{"formula": "MnPt5", "sg": "#65", "case": "biaxial ε_∥ = +2%, (010) plane", "xc": "r2SCAN", "longest distance from Mn to its first shell of neighbours [Å]": 2.820, "strain normal to the (010) plane [%]": -2.455}